* rhombohedral Sc2InAl2N5 (scandium indium aluminum nitride) (#160), R3m-ordered, unlike-pair fraction 12%: PET-OMat-S (machine-learned potential) V/N 10.6 Å^3/atom
* Cu2ZnGeTe4 (I-42m): r²SCAN V/N 27.2 Å^3/atom
* VHf (Pm-3m): PBEsol (remark: not the ground state) V/N 17.3 Å^3/atom
* monoclinic Co3NiSi8 (cobalt nickel silicide) (#12), -3.6% [001] uniaxial strain: r²SCAN+rVV10 V/N 12.3 Å^3/atom